Simulation summary

AuPd$_{3}$Ba$_{2}$Sb$_{4}$ (P$\bar{4}$m2), (001) surface, half a layer of Ba termination above Sb
functional: r²SCAN+rVV10
workfunction: 2.3 eV

In$_{5}$ZnLa (P4/mmm), (100) surface, 3 In termination above LaZnIn$_{2}$
functional: DFT (r2SCAN)
workfunction: 4.2 eV

Ti4Ge3Si (P21/m), (014) surface, ending in Ti4Ge3Si over Ti4Ge3Si
functional: DFT (r2SCAN)
workfunction: 4.4 eV

hexagonal WSi$_{2}$, (10$\bar{1}$0) surface, half a layer of W termination above 2 Si
functional: DFT (r2SCAN)
workfunction: 4.3 eV
measured: WSi2 (I4/mmm): work function 4.7 eV (approximate mid-value of reported values)